amorphous Si$_{3}$N$_{4}$ with 4.3 NH$_{2}$ and 4.3 NH per 100 Å² of surface, reaction N-H* + Ru(tmm)(CO)3 → N-Ru(CO)3(tmm·H)* (Ru(tmm)(CO)3 = tricarbonyl(trimethylenemethane)ruthenium) at a full inhibitor layer of methanesulfonic acid (bound by MeSO3H + NH2* → CH3SO3* + NH3; 3.4 per nm²), 1.16 nm² cell, gas at 10 Pa; transition-state theory on rev-vdW-DF2//r²SCAN+rVV10 (remark: not checked against measurements; a higher saddle may lie on the way; from a constrained structure, not a true saddle; its edge-sharing tetrahedra may be unusually reactive; one patch of a glass that a learned potential made; the product can fall back, so it assumes a further step that takes 1 s; the slab has a lower form; the true top may be higher; with estimated vibrations); log10 of the net turnover frequency in s⁻¹ at 150 °C, neglecting competing reactions: -30.8; log10 of the net turnover frequency in s⁻¹ at 250 °C, neglecting competing reactions: -25.1; log10 of the net turnover frequency in s⁻¹ at 350 °C, neglecting competing reactions: -22.6
amorphous Ga2O3, H atom (nearest O at 0.996 and 2.70 Å; its O has Ga at 1.91 Å (which has 5 O), Ga at 2.02 Å (6 O), Ga at 2.33 Å (5 O)) at interstitial H (charge 0; as a hydroxyl; nearest metals Ga at 2.1 Å, Ga at 2.5 Å, Ga at 2.6 Å, Ga at 3.0 Å and Ga at 3.0 Å); LAK on r²SCAN geometries (remark: not checked against measurements; a learned potential made the glass; it may ionize in a larger cell; this form is never the stable one in HSE06); ¹H isotropic hyperfine coupling constant: -8.3 MHz; ¹H hyperfine coupling tensor principal component (smallest in magnitude): -31.3 MHz; second-strongest principal hyperfine coupling to the hydrogen-1 nucleus: -35.0 MHz; ¹H A-tensor principal value (largest by absolute value): 41.5 MHz
free pair of neutral cobalt and thallium atoms, lowest electronic state found, classical scattering by the repulsive part of the potential, by centre-of-mass energy; scalar-relativistic r²SCAN (remark: not checked against measurements); MTCS at 100 eV: 4.70 Å²; MTCS at 300 eV: 2.97 Å²; MTCS at 1000 eV: 1.66 Å²; MTCS at 3000 eV: 0.922 Å²
bare Cu(111) surface, reaction Ru(tmm)(CO)3 → Ru(tmm)(CO)2* + CO* (Ru(tmm)(CO)3 = tricarbonyl(trimethylenemethane)ruthenium) at a full inhibitor layer of acetylacetone (enol) (bound by Hacac → C5H7O2* + ½ H2; 2.7 per nm²), less one molecule per cell,, 1.48 nm² cell, gas at 10 Pa; transition-state theory on rev-vdW-DF2//r²SCAN+rVV10 (remark: not checked against measurements; an unconfirmed saddle; the inhibitors move aside, over an unknown barrier; the product can fall back, so it assumes a further step that takes 1 s; with estimated vibrations); log10 of the net turnover frequency in s⁻¹ at 150 °C, neglecting competing reactions: -2.8; log10 of the net turnover frequency in s⁻¹ at 250 °C, neglecting competing reactions: -4.8; log10 of the net turnover frequency in s⁻¹ at 350 °C, neglecting competing reactions: -6.1
amorphous SiO$_{2}$ (densified), one H2O molecule, at one cell's bottleneck, in a ring of 7 Si and 7 O atoms, centred 2.16 Å from the nearest atom of the undisturbed glass, closest contact H to O 1.87 Å; transition-state theory on r²SCAN+rVV10 (remark: not checked against measurements; the glass is a bond-switching model; a lower path may be missing; uncertain by an order of magnitude or more; a real film may be far more permeable); common logarithm of that cell's permeation coefficient in mol/(m s Pa) for a dilute gas at 200 °C: -23.4; common logarithm of that cell's permeation coefficient in mol/(m s Pa) for a dilute gas at 400 °C: -21.0; common logarithm of that cell's permeation coefficient in mol/(m s Pa) for a dilute gas at 900 °C: -18.4
Si (space group Fd$\bar{3}$m), copper interstitial at the 90° Shockley partial, Burgers vector 1/6⟨112⟩, line along ⟨110⟩, glide plane (111), core structure: glide set, with the double-period reconstruction, one defect per 15.4 Å of line; r²SCAN; nearest-neighbor distance of Cu in bulk, q = +1: 2.42 Å; q_Löwdin(Cu), bulk, defect charge +1: 0.88 e
Ir (space group Fm$\bar{3}$m), vacancy-mediated migration of Ti, on Ir's site, paired with a vacancy of Ir; RPBE on r²SCAN geometries (remark: not checked against measurements; a lower, disordered structure isn't counted); barrier to long-range 3D migration: 2.45 eV; highest saddle-point energy for solute jumps, relative to the most stable solute–vacancy pair: 1.57 eV; solute–vacancy binding energy (positive = attractive): -0.10 eV
bare Ru(0001) surface, HfI4 adsorbed on a full inhibitor layer of acetylacetone (enol) (bound by Hacac → C5H7O2* + ½ H2; 2.5 per nm²), 1.57 nm² cell; transition-state theory on optB88-vdW//r²SCAN+rVV10 (remark: not checked against measurements; with estimated vibrations); Arrhenius activation energy E$_{a}$,des for desorption of the intact molecule, T = 250 °C: 0.77 eV; log10(k$_{des}$/s⁻¹) for molecular desorption at 150 °C: 8.6; log10(k$_{des}$/s⁻¹) for molecular desorption at 250 °C: 10.4; log10(k$_{des}$/s⁻¹) for molecular desorption at 350 °C: 11.5
gaseous Cu(CO)2⁻, triplet, anion of: dicarbonylcopper; r²SCAN-D4//ωB97X-D3(BJ) (remark: the singlet is spin-contaminated, so the true gap is probably about twice this); singlet–triplet splitting ΔE$_{ST}$ (singlet minus triplet, no ZPE): 0.14 eV
TiO$_{2}$ in the rutile structure, (101) film clamped to the lattice of SnO2, space group Pc; r²SCAN+rVV10 (remark: not checked against measurements); average length of the bonds to titanium: 1.949 Å; minimum first-shell bond length R$_{min}$ of Ti: 1.865 Å; Ti effective coordination number: 5.3; maximum Ti displacement from the ideal position: 0.17 Å; maximum O displacement from the ideal position: 0.04 Å
gas-phase reaction Si(OCH3)3(CH2CH2CH3) + Si(NH2)4 → Si(NH2)3(NHSi(OCH3)2(CH2CH2CH3)) + CH3OH, second reactant: a molecular model of an amino group; surface modeled: silicon nitride; ωB97X-D3(BJ); Si–O interatomic distance for the bond that reacts in the first reactant: 1.64 Å; Mayer bond order of the reacting Si-O bond in the first reactant: 1.21; Hirshfeld charge of Si in the first reactant: 0.51 e; separation between the H and N atoms of the second reactant's reacting bond: 1.01 Å; Mayer bond order (MBO) of the reactive H–N bond in the second reactant: 0.95
gaseous NEt3, name: triethylamine; B2GP-PLYP-D3(BJ)//ωB97X-D3(BJ); vertical ionisation energy (VIE): 7.95 eV; AIE: 7.30 eV
fluorite-type CoSi2 (space group Fm-3m); LAK (remark: not checked against measurements); combined area of the spin-up and spin-down Fermi surfaces: 32.5 Å⁻²; mean Fermi velocity v$_{F}$: 8.13 ×10⁵ m/s; density of states at the Fermi level: 0.319 states/(eV atom)
pristine Mo(110), ordered monolayer of the alkyne C20H38 (R-C≡CH → RCC* + ½ H2, R = octadecyl), 3.58 molecules per nm², 1 per cell; BEEF-vdW on rev-vdW-DF2 geometries (remark: not checked against measurements); monolayer formation energy per molecule from the uncoated substrate and the vapor (negative values favorable): -4.20 eV; work function of the surface without the monolayer: 4.79 eV
the aqueous cleavage of the Si-N bond of Si(NH2)F2-NHSiH3 (a cluster model of silicon nitride) by F⁻, 3 further explicit waters, etchant at 1 mol/L, associative path; PBE0-D3(BJ)/SMD//B3LYP-D4 (remark: this method missed its lab check); free energy of the pre-reaction complex with respect to the isolated reactants at 25 °C: 25.9 kJ mol⁻¹; G(TS1) − G(separated reactants) for Si–O formation at 25 °C: 55.0 kJ mol⁻¹; Gibbs free energy at 25 °C of adduct intermediate Int1 referenced to the infinitely separated reactants: 28.7 kJ mol⁻¹; free energy of the second transition state (2 hydrogen transfers) with respect to the isolated reactants at 25 °C: 45.8 kJ mol⁻¹; ΔG(IM2) relative to isolated reactants (adduct, T = 25 °C): 19.2 kJ mol⁻¹; G$_{rel}$ of the 3rd TS (2 H transfers, T = 25 °C, separated reactants as reference): 15.2 kJ mol⁻¹
V_O defect in amorphous InGaZnO$_{4}$ generated with a cooling rate of 3 K/ps, mean over samples, Fermi level at the conduction band minimum, against ½O2; r²SCAN (remark: a learned potential made the glass; not checked against measurements); E$_{form}$,min + E$_{mig}$ (long-range), charge +2: 3.56 eV